{"compound": "Cu", "space_group": "No. 225", "system": "Mo_Cu–P_Cu defect pair, periodic simulation cell of 108 sites", "method": "PBEsol on rescaled r2SCAN geometries", "remark": "the same calculation in r2SCAN missed its lab check on indium's pairs in Cu and Ag", "E_bind for the most energetically favourable geometry found (positive if bound) [eV]": 0.434}